Computed values

- Zn3SnTe4 (I-42m, No. 121): LDA lowest zone-centre optic mode frequency (negative when imaginary) 24.43 cm-1